compound, space group, functional, formation energy from the elements [eV atom⁻¹]
ScYSi, No. 139, r2SCAN, -0.7
NdNiSn, Pnma, r2SCAN, -0.7
InAu₂Sr, No. 166, r2SCAN, -0.6
TiPuRbBr₆, No. 9, r2SCAN+U+rVV10, -1.8
MgAg4Al2, R-3m, r2SCAN, 0.0
AuCs₃F₂, No. 26, r2SCAN+rVV10, -2.0
Pu₂MnCuO₈, No. 65, r2SCAN, -2.3
AuRbP, No. 64, r2SCAN+rVV10, -0.5
C₁₆H₁₆Cl₂GaNO₃, No. 2, r2SCAN+rVV10, -0.2
C₆H₉NO₆, No. 9, r2SCAN+rVV10, -0.7
CuPd₁₄Mg, No. 38, r2SCAN, -0.1
GaPd₉Mn₂, No. 123, r2SCAN, -0.4